{"formula": "gas-phase reaction AlMe2(NHiPr) → AlHMe2 + HN=CMe2", "xc": "transition-state theory on r2SCAN-D4//PBE0-D3(BJ)", "remark": "not checked against measurements; the saddle lies below the separated products", "log10 of the high-pressure-limit unimolecular rate constant k∞ in s⁻¹ at 200 °C": -0.5, "log10 of the high-pressure-limit unimolecular rate constant k∞ in s⁻¹ at 300 °C": 1.9, "log10 of the high-pressure-limit unimolecular rate constant k∞ in s⁻¹ at 400 °C": 3.6}
{"formula": "Pt5Ga3", "sg": "Cmmm, no. 65", "case": "crystal structure from r2SCAN, cell edges c, a, b in order of increasing length", "xc": "HSE06 + Boltzmann transport with a constant mean free path", "remark": "not checked against measurements; the lattice has imaginary phonons at 295 K in one or more functionals", "Δρ⊥/ρ0 (orbital, averaged over three axes, Bλ = 100 T·nm) [%]": 1.1, "Δρ⊥/ρ0 (orbital, averaged over three axes, Bλ = 1000 T·nm) [%]": 31, "longitudinal orbital MR ratio [ρ(B) − ρ(0)]/ρ(0) at Bℓ = 100 T nm, three-axis mean [%]": 0.69, "longitudinal orbital MR ratio [ρ(B) − ρ(0)]/ρ(0) at Bℓ = 1000 T nm, three-axis mean [%]": 20}